{"formula": "GaZn3Ca", "sg": "Fmm2, orthorhombic", "xc": "r2SCAN", "DOS within ~0.4 eV of E_F [states/eV per atom]": 0.390}
{"formula": "In3Sc2", "sg": "P4/m, tetragonal", "case": "neutral indium monovacancy (V_In) (next to 8 In and 4 Sc), supercell of 30 atoms", "xc": "PBEsol", "DOS within ~0.4 eV of E_F [states/eV per atom]": 0.708}
{"formula": "LaCa2N2", "sg": "R-3m, rhombohedral", "xc": "r²SCAN+D3(BJ)", "DOS within ~0.4 eV of E_F [states/eV per atom]": 0.173}
{"formula": "theta-CuAl2", "xc": "MS-PBEl", "DOS within ~0.4 eV of E_F [states/eV per atom]": 0.333}